{"compound": "Mg₂Si", "space_group": "Fm3̄m, no. 225", "method": "PET-OMat-S (machine-learned potential)", "bulk modulus [GPa]": 61, "experiment": "bulk modulus = 55 GPa (Voigt average from measured stiffnesses)"}
{"compound": "CuAu₂Ti", "space_group": "P4/mmm, no. 123", "method": "PET-OMat-S (machine-learned potential)", "bulk modulus [GPa]": 139}
{"compound": "BiAuRb₂Cs₃Sb", "space_group": "R3m, no. 160", "method": "PET-OMAD-S (machine-learned potential)", "bulk modulus [GPa]": 14}
{"compound": "In2Ga3P3S3", "space_group": "Pmm2", "method": "PET-MAD-S 1.6 (machine-learned potential)", "bulk modulus [GPa]": 48}
{"compound": "Hf7NbIn4", "space_group": "Cm", "method": "DFT (PBEsol)", "remark": "doubtful: it relaxed to a cell whose proportions differ from the given one's by over 8%", "bulk modulus [GPa]": 117}
{"compound": "Cu₃CaSi₃GeO₁₂", "space_group": "R3̄, no. 148", "method": "B3LYP", "bulk modulus [GPa]": 249}
{"compound": "TiTaNi2Si4", "space_group": "Pmm2", "method": "HSE06 hybrid DFT", "bulk modulus [GPa]": 166}
{"compound": "In₄Ti₂Ca", "space_group": "I4/mmm, no. 139", "method": "DFT (PBEsol)", "bulk modulus [GPa]": 76}